{"formula": "Ni (nickel)", "sg": "Fm-3m", "case": "interstitial F diffusion, ferromagnetic state, at 1 bar HF and 1 bar H2, dilute-solution approximation, ignoring compound formation", "xc": "PBEsol + harmonic transition-state theory on rescaled RPBE geometries and vibrations", "remark": "not checked against measurements", "log10 of the permeability in atoms/(m s) (100 °C)": -50.6, "log10 of the permeability in atoms/(m s) (400 °C)": -20.1, "log10 of the permeability in atoms/(m s) (800 °C)": -5.8}
{"formula": "Ni2Si", "sg": "Pnma", "case": "C migration by the interstitial mechanism, in the fastest direction, along [010], under 1 bar each of CH4 and H2, as if the solution stayed dilute and no compound formed", "xc": "r²SCAN + harmonic transition-state theory", "remark": "not checked against measurements", "log10 of the permeability in atoms/(m s) (100 °C)": -35.5, "log10 of the permeability in atoms/(m s) (400 °C)": -7.5, "log10 of the permeability in atoms/(m s) (800 °C)": 5.8}
{"formula": "TiSi2 (titanium disilicide)", "sg": "Fddd", "case": "interstitial Br diffusion, stable configuration: substitutional Br plus the Si it ejects, parallel to [001], the direction of highest diffusivity, shortest cell edge a, longest c, in 1 bar HBr and an equal pressure of H2, treated as a dilute solid solution with no compound phases forming", "xc": "r²SCAN+rVV10 + harmonic transition-state theory on rescaled r²SCAN geometries and vibrations", "remark": "not checked against measurements; the small cell strains the saddle, raising its energy", "log10 of the permeability in atoms/(m s) (100 °C)": -74.3, "log10 of the permeability in atoms/(m s) (400 °C)": -33.7, "log10 of the permeability in atoms/(m s) (800 °C)": -14.8}
{"formula": "Co (cobalt)", "sg": "Fm-3m", "case": "interstitial N diffusion, ferromagnetic state, at 1 bar NH3 and 1 bar H2, dilute-solution approximation, ignoring compound formation", "xc": "PBEsol + harmonic transition-state theory on rescaled RPBE geometries and vibrations", "remark": "the same calculation in RPBE missed its lab check on diffusivities", "log10 of the permeability in atoms/(m s) (100 °C)": -7.3, "log10 of the permeability in atoms/(m s) (400 °C)": 6.7}
{"formula": "Pt (platinum)", "sg": "Fm-3m", "case": "interstitial H diffusion, 1 × 10⁵ Pa H2, excl. tunneling, ideal dilute solution assumed with no compound forming", "xc": "PBEsol + harmonic transition-state theory on rescaled r²SCAN geometries and vibrations", "remark": "the same calculation in r2SCAN missed its lab check on activation energies; run without spin, though r2SCAN would give the crystal moments; rough, as the barrier is comparable to kT", "log10 of the permeability in atoms/(m s) (100 °C)": 11.9, "log10 of the permeability in atoms/(m s) (400 °C)": 15.2, "log10 of the permeability in atoms/(m s) (800 °C)": 16.8}
{"formula": "RhSi (rhodium silicide)", "sg": "Pnma", "case": "interstitial N diffusion, along [010], where transport is fastest, 1 bar N2 atmosphere, treated as an ideal dilute solution without compound formation", "xc": "PBEsol + harmonic transition-state theory on rescaled r²SCAN geometries and vibrations", "remark": "not checked against measurements", "log10 of the permeability in atoms/(m s) (100 °C)": -21.0, "log10 of the permeability in atoms/(m s) (400 °C)": -3.8, "log10 of the permeability in atoms/(m s) (800 °C)": 4.2}
{"formula": "Mo", "sg": "Im-3m", "case": "Ar migration by the interstitial mechanism, under 1 bar of Ar, as if the solution stayed dilute and no compound formed", "xc": "r²SCAN + harmonic transition-state theory", "remark": "not checked against measurements", "log10 of the permeability in atoms/(m s) (100 °C)": -161.9, "log10 of the permeability in atoms/(m s) (400 °C)": -83.0, "log10 of the permeability in atoms/(m s) (800 °C)": -46.4}
{"formula": "Ni3Si (trinickel silicide)", "sg": "Pm-3m", "case": "interstitial B diffusion, B2H6 and H2 partial pressures of 1 bar each, dilute-solution approximation, compound formation neglected", "xc": "r²SCAN+rVV10 + harmonic transition-state theory on rescaled r²SCAN geometries and vibrations", "remark": "not checked against measurements", "log10 of the permeability in atoms/(m s) (100 °C)": -3.5}
{"formula": "TaN (tantalum nitride)", "sg": "P-62m", "case": "interstitial H diffusion, w/o tunneling, ∥ [001] (fastest axis), P_H2 = 1 bar, hypothetical dilute solid solution with no compound formed", "xc": "r²SCAN+rVV10 + harmonic transition-state theory on rescaled r²SCAN geometries and vibrations", "remark": "not checked against measurements", "log10 of the permeability in atoms/(m s) (100 °C)": -25.5, "log10 of the permeability in atoms/(m s) (400 °C)": -5.5, "log10 of the permeability in atoms/(m s) (800 °C)": 3.8}
{"formula": "W (tungsten)", "sg": "Pm-3n", "case": "interstitial O diffusion, exposed to O2 at 1 bar, extrapolated from infinite dilution, ignoring compound formation", "xc": "RPBE + harmonic transition-state theory on rescaled r²SCAN geometries and vibrations", "remark": "the same calculation in r2SCAN missed its lab check on diffusivities", "log10 of the permeability in atoms/(m s) (100 °C)": 0.7, "log10 of the permeability in atoms/(m s) (400 °C)": 8.2, "log10 of the permeability in atoms/(m s) (800 °C)": 11.7}
{"formula": "Al3Sc (scandium trialuminide)", "sg": "Pm-3m", "case": "interstitial Cl diffusion, HCl and H2 partial pressures of 1 bar each, dilute-solution approximation, compound formation neglected", "xc": "r²SCAN + harmonic transition-state theory", "remark": "not checked against measurements", "log10 of the permeability in atoms/(m s) (100 °C)": -47.6, "log10 of the permeability in atoms/(m s) (400 °C)": -18.6, "log10 of the permeability in atoms/(m s) (800 °C)": -5.0}
{"formula": "Zr (zirconium)", "sg": "P63/mmc", "case": "interstitial O diffusion, approximately isotropic, value for the fastest direction, H2O and H2 at 1 bar each, hypothetical dilute solid solution with no compound phases", "xc": "r²SCAN + harmonic transition-state theory", "remark": "this method missed its lab check on diffusivities; beyond the dilute limit, so only a formal value", "log10 of the permeability in atoms/(m s) (100 °C)": 43.5, "log10 of the permeability in atoms/(m s) (400 °C)": 33.3, "log10 of the permeability in atoms/(m s) (800 °C)": 28.7}